Computed values

[HSE06-D3(BJ)//r²SCAN+rVV10] w-CoO(0001) with a bridging OH density of 5.7 × 10¹⁴ cm⁻² (Co native oxide model), reaction O-[C6H11]* + HfCl4 → O-HfCl3* + [C6H11]Cl* at a full inhibitor layer of 3-hexyne (bound by hexyne + H* → C6H11*; 2.8 per nm²), less one molecule per cell,, 1.40 nm² cell (remark: not checked against measurements; other bonds change too): reaction energy from the separated reactants to the adsorbed products = -1.72 eV
[transition-state theory on r²SCAN+rVV10] bare Mo(110), reaction Ta(NtBu)(NMe2)3 → C10H26N4Ta* + H* (by C-H scission; Ta(NtBu)(NMe2)3 = (tert-butylimido)tris(dimethylamido)tantalum) at a full inhibitor layer of butanethiol (bound by BuSH → C4H9S* + ½ H2; 5.9 per nm²), less one molecule per cell,, 1.54 nm² cell, gas at 10 Pa (remark: not checked against measurements; from a constrained structure, not a true saddle; its electronic state is in doubt; the final products' energy is unknown; with estimated vibrations): log10 of the net turnover frequency in s⁻¹ at 150 °C, neglecting competing reactions = -36.4, log10 of the net turnover frequency in s⁻¹ at 250 °C, neglecting competing reactions = -30.7, log10 of the net turnover frequency in s⁻¹ at 350 °C, neglecting competing reactions = -26.7
[transition-state theory on optB88-vdW//r²SCAN+rVV10] pristine Si–Co–Si trilayer-terminated CoSi₂(111), MoO2Cl2 adsorbed on a full inhibitor layer of aniline (bound by aniline → C6H6N* + H*; 3.6 per nm²), 1.10 nm² cell, gas at 10 Pa (remark: not checked against measurements; with estimated vibrations): lg θeq for molecular adsorption at 400 °C, with no reactions considered = -7.9
[transition-state theory on rev-vdW-DF2//r²SCAN+rVV10] clean Co(0001) surface, reaction Si(nPr)(OMe)3 → C6H15O3Si* + H* (by C-H scission; Si(nPr)(OMe)3 = trimethoxy(propyl)silane), 1.47 nm² cell, gas at 10 Pa (remark: this method missed its lab check on sticking probabilities): Arrhenius activation energy Ea with the adsorbed state as initial state, T = 250 °C = 0.65 eV, log10 of the forward rate constant from the adsorbed state (s⁻¹) at 250 °C = 6.4, log10 of the rate constant of the reverse reaction in s⁻¹ at 250 °C = 6.0, log10 of the reaction probability at 250 °C = -3.0
[transition-state theory on r²SCAN+rVV10] (101) surface of α-cristobalite SiO₂ at a coverage of 4.9 OCH₃ nm⁻², reaction OMe* + HfCl4 → Cl* + HfCl3(OMe), 1.63 nm² cell, gas at 10 Pa (remark: this method missed its lab check on sticking probabilities): log10 of the net turnover frequency in s⁻¹ at 150 °C, neglecting competing reactions = -6.6, log10 of the net turnover frequency in s⁻¹ at 250 °C, neglecting competing reactions = -5.7, log10 of the net turnover frequency in s⁻¹ at 350 °C, neglecting competing reactions = -5.1, log10 of the net turnover frequency in s⁻¹ at 450 °C, neglecting competing reactions = -4.6
[transition-state theory on rev-vdW-DF2//r²SCAN+rVV10] amorphous HfO2 with 6.7 OH per nm², reaction O-H* + LaCp3 → O-La(C5H5)2* + CpH (LaCp3 = tris(cyclopentadienyl)lanthanum) at a full inhibitor layer of butanethiol (bound by BuSH + OH* → C4H9S* + H2O; 3.3 per nm²), less one molecule per cell,, 1.19 nm² cell, gas at 10 Pa (remark: not checked against measurements; one patch of a glass that a learned potential made; with estimated vibrations): log10 of the net turnover frequency in s⁻¹ at 150 °C, neglecting competing reactions = 4.0, log10 of the net turnover frequency in s⁻¹ at 250 °C, neglecting competing reactions = 3.5, log10 of the net turnover frequency in s⁻¹ at 350 °C, neglecting competing reactions = 2.7
[rev-vdW-DF2//r²SCAN+rVV10] hydroxylated m-ZrO₂(1̄11) slab carrying 4.5 bridging OH per nm², reaction Ru(acac)2(CO)2 → Ru(acac)(CO)2* + acac* (Ru(acac)2(CO)2 = bis(acetylacetonato)dicarbonylruthenium), 1.33 nm² cell (remark: not checked against measurements): reaction energy from the separated reactants to the adsorbed products, with the surface annealed = -1.65 eV
[transition-state theory on optB88-vdW//r²SCAN+rVV10] clean Cu(111) surface, reaction Ru(EtCp)(NC4H4) → C11H12NRu* + H* (by C-H scission; Ru(EtCp)(NC4H4) = (ethylcyclopentadienyl)(pyrrolyl)ruthenium) at a full inhibitor layer of aniline (bound by aniline → C6H6N* + ½ H2; 5.4 per nm²), less one molecule per cell,, 1.48 nm² cell, gas at 10 Pa (remark: not checked against measurements; the top may be a constrained point on the way into the layer; with estimated vibrations): Arrhenius activation energy Ea with the adsorbed state as initial state, T = 250 °C = 2.28 eV, log10 of the forward rate constant from the adsorbed state (s⁻¹) at 250 °C = -8.3, log10 of the rate constant of the reverse reaction in s⁻¹ at 250 °C = 8.0, log10 of the reaction probability at 250 °C = -19.9
[transition-state theory on r²SCAN+rVV10] bare C54-TiSi₂(001) slab, reaction Hf(NMe2)4 → C8H23HfN4* + H* (by C-H scission; Hf(NMe2)4 = tetrakis(dimethylamido)hafnium) at a full inhibitor layer of acetic acid (bound by AcOH → C2H3O2* + H*; 3.2 per nm²), less one molecule per cell,, 1.57 nm² cell, gas at 10 Pa (remark: not checked against measurements; assumes that the H is carried off; the slab has a lower form; with estimated vibrations): log10 of the net turnover frequency in s⁻¹ at 150 °C, neglecting competing reactions = -5.9, log10 of the net turnover frequency in s⁻¹ at 250 °C, neglecting competing reactions = -2.3, log10 of the net turnover frequency in s⁻¹ at 350 °C, neglecting competing reactions = -1.6
[transition-state theory on ωB97M-V//r²SCAN+rVV10] amorphous MoO3 with 4.1 OH per nm² (a model of molybdenum's native oxide), carrying the product of O-H* + MoO2(acac)2 → O-MoO2(acac)* + Hacac, H2 adsorbed, 1.46 nm² cell (remark: not checked against measurements; one patch of a glass that a learned potential made; the precursor's own reaction is doubtful): activation energy of non-dissociative desorption at 250 °C (Arrhenius) = 0.01 eV, decadic logarithm of the molecular desorption rate constant in s⁻¹ at 150 °C = 12.2, decadic logarithm of the molecular desorption rate constant in s⁻¹ at 250 °C = 12.2, decadic logarithm of the molecular desorption rate constant in s⁻¹ at 350 °C = 12.2, decadic logarithm of the molecular desorption rate constant in s⁻¹ at 450 °C = 12.2
[transition-state theory on optB88-vdW//r²SCAN+rVV10] clean TiN (100) facet, reaction Ru(tmm)(CO)3 → Ru(tmm)(CO)2* + CO* (Ru(tmm)(CO)3 = tricarbonyl(trimethylenemethane)ruthenium) at a full inhibitor layer of 1,2-ethanedithiol (bound by ethanedithiol → C2H5S2* + ½ H2; 3.4 per nm²), less one molecule per cell,, 1.78 nm² cell, gas at 10 Pa (remark: not checked against measurements; from a constrained structure, not a true saddle; its electronic state is in doubt; other bonds change too; the product can fall back, so it assumes a further step that takes 1 s; the reference layer relaxed to a lower form; the top may be a constrained point on the way into the layer; with estimated vibrations): log10 of the net turnover frequency in s⁻¹ at 150 °C, neglecting competing reactions = -15.1, log10 of the net turnover frequency in s⁻¹ at 250 °C, neglecting competing reactions = -14.8, log10 of the net turnover frequency in s⁻¹ at 350 °C, neglecting competing reactions = -14.6
[optB88-vdW//r²SCAN+rVV10] non-crystalline RuO₂ skin on Ru(0001) carrying 3.8 OH groups per nm² (native oxide of ruthenium, modelled), reaction O-H* + Ta(NMe2)5 → O-Ta(NMe2)4* + HNMe2 (Ta(NMe2)5 = pentakis(dimethylamido)tantalum), 1.57 nm² cell (remark: not checked against measurements; its electronic state is in doubt; one patch of a glass that a learned potential made): reaction energy from the separated reactants to the adsorbed products = -2.86 eV, overall reaction energy, separated reactants to separated products = -2.11 eV, E(separated products) − E(separated reactants), with the surface annealed = -2.55 eV, desorption energy of the gaseous by-product = 0.74 eV
[r²SCAN+rVV10] clean NiSi(010) (Pnma setting, b the shortest axis), reaction Hf(NMe2)4 → C8H23HfN4* + H* (by C-H scission; Hf(NMe2)4 = tetrakis(dimethylamido)hafnium) at a full inhibitor layer of butanethiol (bound by BuSH → C4H9S* + H*; 4.4 per nm²), less one molecule per cell,, 1.13 nm² cell (remark: not checked against measurements; a product has no bond to the surface, and might desorb; the inhibitors move aside, over an unknown barrier; the reference layer relaxed to a lower form; the slab has a lower form): reaction energy from the separated reactants to the adsorbed products = 0.78 eV
[transition-state theory on rev-vdW-DF2//r²SCAN+rVV10] amorphous Al₂O₃ surface bearing 7.2 OH groups per nm², WOCl4 adsorbed on a full inhibitor layer of (dimethylamino)trimethylsilane (bound by SiMe3(NMe2) + H* → SiC3H9* + C2H7N; 2.7 per nm²), less one molecule per cell,, 1.11 nm² cell (remark: not checked against measurements; one patch of a glass that a learned potential made; the adsorbed precursor has a lower state, perhaps behind a barrier; the slab has a lower form; with estimated vibrations): activation energy of non-dissociative desorption at 400 °C (Arrhenius) = 1.11 eV, decadic logarithm of the molecular desorption rate constant in s⁻¹ at 250 °C = 7.0, decadic logarithm of the molecular desorption rate constant in s⁻¹ at 400 °C = 9.4, decadic logarithm of the molecular desorption rate constant in s⁻¹ at 550 °C = 10.9
[transition-state theory on r²SCAN+rVV10] clean W(110) surface, MoCl5 adsorbed on a full inhibitor layer of pinacolborane (bound by HBpin → BC6H12O2* + ½ H2; 2.7 per nm²), less one molecule per cell,, 1.48 nm² cell (remark: not checked against measurements; with estimated vibrations): activation energy of non-dissociative desorption at 400 °C (Arrhenius) = 6.58 eV, log10 of the pre-exponential factor for molecular desorption in s⁻¹ at 400 °C = 18.7, decadic logarithm of the molecular desorption rate constant in s⁻¹ at 250 °C = -44.7, decadic logarithm of the molecular desorption rate constant in s⁻¹ at 400 °C = -30.6, decadic logarithm of the molecular desorption rate constant in s⁻¹ at 550 °C = -21.6
[transition-state theory on ωB97M-V//r²SCAN+rVV10] a-Si₃N₄ with 4.3 F/nm² and 4.3 NH/nm², reaction N-H* + Hf(MeCp)2Me(OMe) → N-Hf(MeCp)2Me* + MeOH (Hf(MeCp)2Me(OMe) = methoxo(methyl)bis(methylcyclopentadienyl)hafnium), 1.16 nm² cell, gas at 10 Pa (remark: r2SCAN+rVV10 missed its lab check on sticking probabilities; its edge-sharing tetrahedra may be unusually reactive; one patch of a glass that a learned potential made; the slab has a lower form; with estimated vibrations): Arrhenius activation energy Ea with the adsorbed state as initial state, T = 250 °C = 1.15 eV, log10 of the forward rate constant from the adsorbed state (s⁻¹) at 250 °C = 0.3, log10 of the rate constant of the reverse reaction in s⁻¹ at 250 °C = 5.2, log10 of the reaction probability at 250 °C = -8.7
[transition-state theory on rev-vdW-DF2//r²SCAN+rVV10] bare Ru(10-10), bis(ethylcyclopentadienyl)ruthenium adsorbed, 0.92 nm² cell (remark: this method missed its lab check on desorption; crowded by its periodic images; its electronic state is in doubt; r2SCAN+rVV10's magnetism here may be an artefact; the adsorbed molecule has a nearly broken bond): activation energy of non-dissociative desorption at 250 °C (Arrhenius) = 3.70 eV, decadic logarithm of the molecular desorption rate constant in s⁻¹ at 150 °C = -26.3, decadic logarithm of the molecular desorption rate constant in s⁻¹ at 250 °C = -17.8, decadic logarithm of the molecular desorption rate constant in s⁻¹ at 350 °C = -12.1, decadic logarithm of the molecular desorption rate constant in s⁻¹ at 450 °C = -8.1
[transition-state theory on rev-vdW-DF2//r²SCAN+rVV10] uncovered cubic TaN(100) in a distorted form, reaction Ru(EtCp)2 → Ru(EtCp)* + EtCp* (Ru(EtCp)2 = bis(ethylcyclopentadienyl)ruthenium), 1.54 nm² cell, gas at 10 Pa (remark: this method missed its lab check on sticking probabilities; a higher saddle may lie on the way; a structure isn't fully relaxed; its electronic state is in doubt; the ideal slab's distortion is peculiar to this cell; the saddle may be that of another motion): Arrhenius activation energy Ea with the adsorbed state as initial state, T = 250 °C = 0.90 eV, log10 of the forward rate constant from the adsorbed state (s⁻¹) at 250 °C = 3.6, log10 of the rate constant of the reverse reaction in s⁻¹ at 250 °C = -6.8, log10 of the reaction probability at 250 °C = -6.0
[transition-state theory on r²SCAN+rVV10] hexagonal La₂O₃(0001) surface with a hydroxyl density of 10.0 OH/nm², reaction O-H* + Ru(tmm)(CO)3 → O-Ru(CO)3(tmm·H)* (Ru(tmm)(CO)3 = tricarbonyl(trimethylenemethane)ruthenium), 1.20 nm² cell, gas at 10 Pa (remark: this method missed its lab check on sticking probabilities; includes a rearrangement of the surface; the product can fall back, so it assumes a further step that takes 1 s; the saddle may be that of another motion; the slab has a lower form; the surface has many forms, and lower ones may exist; with estimated vibrations): log10 of the net turnover frequency in s⁻¹ at 150 °C, neglecting competing reactions = -11.6, log10 of the net turnover frequency in s⁻¹ at 250 °C, neglecting competing reactions = -12.3, log10 of the net turnover frequency in s⁻¹ at 350 °C, neglecting competing reactions = -12.7, log10 of the net turnover frequency in s⁻¹ at 450 °C, neglecting competing reactions = -13.0
[transition-state theory on optB88-vdW//r²SCAN+rVV10] hydroxylated wurtzite ZnO(0001) (5.6 bridging OH/nm²), reaction C3H9OSi* + H* → C3H10OSi at a full inhibitor layer of (dimethylamino)trimethylsilane (bound by SiMe3(NMe2) + H* → SiC3H9* + C2H7N; 2.8 per nm²), 1.44 nm² cell (remark: r2SCAN+rVV10 missed its lab check on layers' densities and losses; the polar slab has an unscreened field; the saddle may be that of another motion): Arrhenius Ea of the forward reaction at 250 °C = 1.41 eV, lg(k_forward/s⁻¹) at 250 °C = -0.3, log10 of the rate constant of the reverse reaction in s⁻¹ at 250 °C = 9.4
[transition-state theory on optB88-vdW//r²SCAN+rVV10] clean NiAl (110) facet, reaction HfCp(NMe2)3 → Hf(C5H5)(NMe2)2* + NMe2* (HfCp(NMe2)3 = (cyclopentadienyl)tris(dimethylamido)hafnium), 0.92 nm² cell, gas at 10 Pa (remark: r2SCAN+rVV10 missed its lab check on sticking probabilities; crowded by its periodic images; the saddle may be that of another motion): log10 of the forward rate constant from the adsorbed state (s⁻¹) at 250 °C = 8.0
[optB88-vdW//r²SCAN+rVV10] amorphous Ta2O5 with 4.7 OH per nm², carrying the product of O-H* + Ru(acac)3 → O-Ru(acac)2* + Hacac, reaction Ru(acac)2* + H2 → RuH(acac)* + Hacac, 1.27 nm² cell (remark: not checked against measurements; one patch of a glass that a learned potential made; the slab has a lower form): desorption energy of the gaseous by-product = 0.73 eV
[r²SCAN+rVV10] Si₀.₅Ge₀.₅(100)-2×1 surface with one hydrogen atom bonded to each end of every dimer, reaction Ge-H* + MoCl5 → Ge-MoCl4* + HCl, 1.22 nm² cell (remark: one random arrangement of the alloy): dTS(H–Cl) of the bond formed in the reaction = 1.64 Å, dTS(Mo–Ge) of the bond formed in the reaction = 2.91 Å, Ge–H separation at the saddle point for the bond that breaks = 1.84 Å, Mo–Cl separation at the saddle point for the bond that breaks = 2.60 Å, lower bound on ν_imag of the transition state = 233 cm-1, ΔE_ZPE of the transition state with respect to the isolated reactants = -0.06 eV